Calculated properties

At the DFT-PBEsol level, Cu diffusing along the Σ11 (113)[1-10] STGB of fcc Ir (remark: the same calculation in r2SCAN missed its lab check) shows a segregation energy relative to the most stable site in bulk Ir (negative = favourable) of -0.23 eV.